Computed values

Co(Me-amd)2 adsorbed on Si-terminated CoSi2(111) precovered with 6.1 I per nm², 1.49 nm² cell, Me-amd: N,N'-dimethylacetamidinate; rev-vdW-DF2 (remark: an adsorbed state may be short-lived; the search may have missed a lower arrangement of the layer); maximum Co–N bond distance in the adsorbate: 1.89 Å; maximum C–N bond distance in the adsorbate: 1.44 Å; Co–C bond length in the adsorbate: 2.35 Å; max. C-C bond length (adsorbate): 1.50 Å